First-principles data

| crystal | system | method | remark | theoretical band gap E$_g$ (at the transition state) [eV] |
|---|---|---|---|---|
| polar orthorhombic (Pca21) HfO2 with Al on 12.5% of the cation sites and compensating vacancies on 3.12% of the O sites | stress-free, one quasi-random Hf28Al4O62 cell, lowest unconstrained path found for polarization reversal in 32 formula units | HSE06 on r²SCAN+rVV10 geometries | a more distorted form of the stress-free polar phase is lower | 4.98 |